a free-standing (110) film of 8 cation layers cut from tetragonal (P42/nmc) HfO2, indexed on a 3.6 × 3.6 × 5.2 Å cell, bare / r2SCAN on r2SCAN+rVV10 geometries (remark: not checked against measurements) / total energy of the corresponding bulk phase relative to the bulk m-phase (P21/c) 147.5 meV per cation